ZrHfSiGe in No. 11 by optB88-vdW => density of electronic states g(E) within roughly 0.2 eV on either side of the Fermi level 0.326 states/eV per atom
NiCo5 in No. 65 by v2-sregTM => density of electronic states g(E) within roughly 0.2 eV on either side of the Fermi level 1.044 states/eV per atom, spin polarization near EF -73.67 %, largest local magnetic moment (spin contribution) 1.782 μ_B
Fe3CoTa4 in No. 123 by r2SCAN+rVV10 => density of electronic states g(E) within roughly 0.2 eV on either side of the Fermi level 0.663 states/eV per atom, spin polarization near EF 66.09 %, largest local magnetic moment (spin contribution) 1.605 μ_B
BiMg5Ga2 in No. 139, -0.8% equibiaxial strain in (001) by v2-sregTM => density of electronic states g(E) within roughly 0.2 eV on either side of the Fermi level 0.407 states/eV per atom
Ga4CuNi5 in No. 123, -0.8% equibiaxial strain in (001) by r2SCAN meta-GGA => density of electronic states g(E) within roughly 0.2 eV on either side of the Fermi level 0.453 states/eV per atom, ⟨σ∥⟩ (tension positive) -0.601 GPa
Ti4PbSiC2 in P-6m2 by HSE06 hybrid DFT => density of electronic states g(E) within roughly 0.2 eV on either side of the Fermi level 0.312 states/eV per atom
SnAg5 in No. 155 by r2SCAN meta-GGA => density of electronic states g(E) within roughly 0.2 eV on either side of the Fermi level 0.272 states/eV per atom
YAuTe2 in R-3m by DFT (PBEsol) => density of electronic states g(E) within roughly 0.2 eV on either side of the Fermi level 0.047 states/eV per atom